DFT results

| Formula | Space group | Theory | Result |
|---|---|---|---|
| V4GeTe8 | F-43m | SevenNet-l3i5 (machine-learned potential) | Hill-averaged shear modulus GH 15.34 GPa; VRH-averaged elastic modulus E 41.24 GPa; elastic constant C11 60.52 GPa; elastic constant C12 35.82 GPa; elastic constant C44 17.74 GPa; Poisson's ratio (Hill) 0.344 |
| Co2Al2Ge | No. 164 | MACE-MPA-0 (machine-learned potential) | Hill-averaged shear modulus GH 84.65 GPa; VRH-averaged elastic modulus E 217.0 GPa; elastic constant C11 268.3 GPa; elastic constant C12 122.9 GPa; elastic constant C13 100.2 GPa; elastic constant C33 310.6 GPa |
| Ti5WGa2 | I4/mmm | PBEsol | Hill-averaged shear modulus GH 53.65 GPa; VRH-averaged elastic modulus E 143.0 GPa; elastic constant C11 240.0 GPa; elastic constant C12 76.89 GPa; elastic constant C13 114.2 GPa; elastic constant C33 191.3 GPa |
| Ca2AlNO2 | Cmc21 | SevenNet-l3i5 (machine-learned potential) | Hill-averaged shear modulus GH 33.03 GPa; VRH-averaged elastic modulus E 89.02 GPa; Poisson's ratio (Hill) 0.348; polycrystalline longitudinal sound velocity 7.053 km/s; polycrystalline transverse sound velocity 3.408 km/s; θD from elastic constants 463.4 K |